Computed values

Crystal & Case & Functional & Remark & Result \\
\hline
bare anatase TiO2(101) & ordered monolayer of the phosphonic acid C11H25O4P (R-PO(OH)2 → RPO3H* + H*, R = 11-hydroxyundecyl, H* on a surface anion) & rev-vdW-DF2 & this kind of calculation missed its lab check; at one density or more, protons moved, so the layer isn't quite the equation's product & SAM packing density with the lowest energy per adsorbate (2.58 vs 3.45 vs 5.17) 2.58 molecules/nm² \\
bare monoclinic HfO2(-111) & ordered monolayer of the thiol C11H24OS (R-SH → RS* + H*, R = 11-hydroxyundecyl, H* on a surface anion) & r2SCAN+rVV10 on rev-vdW-DF2 geometries & this kind of calculation missed its lab check; at one density or more, protons moved, so the layer isn't quite the equation's product & surface coverage giving the lowest energy per molecule, out of 2.29 and 4.58 2.29 molecules/nm² \\